First-principles data

Within GGA-PBEsol, the band of the Si-O stretch of OH bonded to Hf and Si (mixed with the torsion of OH bonded to Si; 2 modes per cell) at the reacting site before the step Hf-O-H* + Hf(NMe2)4 → Hf-O-Hf(NMe2)3* + HNMe2 (earlier: HfCl4 binds at O-H and loses Cl as HCl, then H2O replaces the grafted group's Cl with OH, releasing HCl (three times)) on α-cristobalite SiO2(101) with 4.9 single silanols per nm² (1.6 nm² cell) (remark: not checked against measurements; rough, from few k-points) is found to have an infrared intensity (per cell, summed over both in-plane directions) of 270 km/mol.